Calculated properties

LiScSi₂O₆ clinopyroxene [P2₁/c, No. 14] by r²SCAN -> nearest neighbours (Si–O) 1.60 Å, nearest neighbours (Sc–O) 2.00 Å, nearest neighbours (Li–O) 2.05 Å
LaPd₃Au₉ [C2/m, No. 12] by r²SCAN -> nearest neighbours (Pd–Au) 2.70 Å, nearest neighbours (Au–Au) 2.73 Å, nearest neighbours (La–Au) 3.17 Å